| Compound | Theory | Remark | E_max of the proposed path vs. gas-phase reactant [eV] |
|---|---|---|---|
| the reaction Zn(C2H5)Cl* → Zn(C2H5)* + Cl* on Ni(111) | r2SCAN+rVV10//rev-vdW-DF2 | the same calculation in rev-vdW-DF2 missed its lab check; no saddle, as the path falls straight to the products; a reactant or product has no intact minimum | -2.08 |
| reaction AlCpI2* → AlCpI* + I* on Al/Co-terminated CoAl(110) | r2SCAN+rVV10//rev-vdW-DF2 | the same calculation in rev-vdW-DF2 missed its lab check; close to its periodic image, so may depend on the cell's size; the barrier may be far too high, as the path may not begin at the reactant's lowest pose; no saddle was found on the path; the slab's lower magnetic state isn't used | -4.14 |